amorphous-phase InGaZnO4, Ga atom (bonded to 5 O at 1.85 to 2.02 Å), non-defective cell, melt-quench realization 6 by LAK on r2SCAN geometries (remark: such values missed their lab check; a learned potential made the glass) → quadrupole interaction constant C_Q of the ⁷¹Ga nucleus -8.4 MHz
alpha-cristobalite SiO2 (101) surface carrying 4.9 × 10¹⁴ single silanols/cm², band of the Hf-O stretch of O bonded to C and Hf (2 modes per cell) at the reacting site after the step O-H* + Hf(OMe)4 → O-Hf(OMe)3* + MeOH, simulation cell of 1.6 nm² by rev-vdW-DF2 (remark: not checked against measurements; the product may have lower forms; less sure, as it couples to atoms that were held) → IR band intensity per simulation cell (electric field along the surface normal) 30 km/mol